Simulation summary

compound & symmetry & method & largest on-site spin moment [μB] \\
\hline
Cr$_{2}$GeO$_{5}$ & Cmc2$_{1}$ & PBE+U & 2.980 \\